Computed values

With r2SCAN with HSE06 band edges, we obtain for Zr on La's site in La2MoO6 (I41/acd) (in the growth that favours it most) (remark: further charges may be stable) an E_form (E_F at midgap) of 0.02 eV. With r2SCAN with HSE06 band edges, we obtain for the Ti_Sr defect in antiferrodistortive SrTiO3 (in the growth that favours it most) (remark: further charges may be stable; By its imaginary polar vibration the perfect crystal would distort at 0 K, and these numbers are for the undistorted form) an E_form (E_F at midgap) of -1.28 eV. With r2SCAN with HSE06 band edges, we obtain for the La_Ba defect in Ba2Y2O5 (#12) (in the growth that favours it most) (remark: further charges may be stable) an E_form (E_F at midgap) of -1.05 eV. With r2SCAN with HSE06 band edges, we obtain for the F_O defect in TiNb3O6 (#148) (site 18f at 0.08 0.24 0.17, in the growth that favours it most) (remark: further charges may be stable) an E_form (E_F at midgap) of 0.32 eV.